Formula, Case, Functional, Remark, Result
InP (F-43m) with a substitutional nitrogen concentration of 1.2×10²¹ cm⁻³ (6.25% of the phosphorus sublattice), "periodic dopant array, charge state q = 0, cell fixed to the undoped r2SCAN+rVV10 lattice, no SOC", LAK on r2SCAN geometries, not checked against measurements, Ω_cell × rms electron–dopant matrix element M_kk′ for k and k′ 1.07 Å⁻¹ apart at 0.81 eV from the band edge 140 eV Å³
diamond (Fd-3m) with Si on 0.781% of the C sites (1.4×10²¹ cm⁻³), "periodic array of neutral dopants, at the undoped r2SCAN lattice, no spin-orbit coupling", TASK on r2SCAN geometries, not checked against measurements, Ω_cell × rms electron–dopant matrix element M_kk′ for k and k′ 0.88 Å⁻¹ apart at 0.00 eV from the band edge 22 eV Å³